zirconia gate dielectric on gallium antimonide by r²SCAN (remark: a learned potential made the glass; this method failed its lab check) → dielectric layer mass density 5.262 g cm⁻³, ε_∞ of the gate dielectric 4.525